Simulation summary

| Compound | Space group | System | Functional | Result |
|---|---|---|---|---|
| Zr₃S₅Te | P3m1, no. 156 | +3% axial strain in the [112̄0] direction | MN12-SX | D(E) averaged from about 0.2 eV below to about 0.2 eV above EF 0.106 states/eV per atom |
| Sc₂BiAsO₆ | R3m, no. 160 | - | GGA-PBEsol | bulk modulus K 89 GPa |
| NbMo2Al9 | Fmmm | - | GGA-PBEsol | D(E) averaged from about 0.4 eV below to about 0.4 eV above EF 0.404 states/eV per atom |
| TlAs | P4/nmm | - | r2SCAN+rVV10 | volume per atom 25 Å^3/atom |